{"formula": "NaZnVO4", "sg": "I-4, tetragonal", "xc": "r²SCAN, of the electrons alone, at long wavelengths", "optical refractive index": 1.750, "Δn": 0.050}
{"formula": "magnesium fluoride", "sg": "P-31m, trigonal", "xc": "r²SCAN", "D_calc [g/cc]": 3.23, "energy above the lowest-energy combination of other phases [meV per atom]": 40, "energy of cohesion [eV atom⁻¹]": 4.95, "experimental value": "MgF2 (P42/mnm): cohesive energy 4.91 eV per atom (heats of formation); MgF2 (sellaite, P42/mnm): density 3.15 g/cm³ (298 K)"}
{"formula": "lithium antimonate", "sg": "Pnma, orthorhombic", "xc": "HSE06", "calculated E_gap [eV]": 3.82}
{"formula": "ZrSn2S6", "sg": "C2/m", "xc": "r²SCAN, of the electrons alone, at long wavelengths", "optical refractive index": 2.606, "Δn": 0.809}
{"formula": "LiSbTeO6", "sg": "P312, trigonal", "xc": "r²SCAN+rVV10", "E_form [eV atom⁻¹]": -1.52}
{"formula": "K2PtO", "sg": "P4/mmm, tetragonal", "xc": "HSE06", "cell volume per atom [Å³/atom]": 31.8}
{"formula": "Ac2Ge3O9", "sg": "I23, cubic", "xc": "r²SCAN", "electronic part of the relative permittivity (εel)": 3.83, "min. optical phonon freq. (Γ point) [cm^-1]": 81, "highest Γ-point phonon frequency including LO–TO splitting [cm^-1]": 706, "average polar-mode frequency ⟨ω⟩ [cm^-1]": 210}
{"formula": "LaAgBi2", "sg": "P4/nmm, tetragonal", "xc": "anisotropic Eliashberg theory in r²SCAN", "r2SCAN superconducting critical temperature from the anisotropic Eliashberg equations [K]": 0.6}
{"formula": "Cs2CdP2O7", "sg": "Pnma", "xc": "r²SCAN", "cell volume per atom [Å³/atom]": 18.9}
{"formula": "elpasolite Cs2NaSbCl6", "xc": "r²SCAN", "optical dielectric constant calculated with r2SCAN": 3.08}
{"formula": "Li3MgSi2", "sg": "R3m", "xc": "PBEsol with the coupling to phonons", "Sommerfeld coefficient [mJ/(mol K²)]": 3.65}
{"formula": "Ti2Sb", "sg": "I4/mmm", "xc": "r²SCAN", "E_form [eV atom⁻¹]": -0.55}
{"formula": "Sc3AsO6", "sg": "P-3, trigonal", "xc": "r²SCAN+D4", "static relative permittivity": 14.0}
{"formula": "copper zinc germanium selenide", "sg": "I-4, tetragonal", "xc": "a calculation of effective masses (r²SCAN on HSE06's structure, without spin-orbit coupling)", "average effective mass of holes [m₀]": 0.67, "DOS effective mass of electrons mde [m₀]": 0.08, "minimum directional electron effective mass [m₀]": 0.08, "electron effective mass in the heaviest direction [m₀]": 0.09, "splitting between the lowest and next conduction bands at the conduction band minimum [eV]": 1.64, "density of states effective mass of holes mdh [m₀]": 0.88}
{"formula": "CdUO4", "sg": "R-3m", "xc": "HSE06", "calculated E_gap [eV]": 3.55}
{"formula": "CsMgVO4", "sg": "R3, rhombohedral", "xc": "r²SCAN+rVV10", "cell volume per atom [Å³/atom]": 19.6}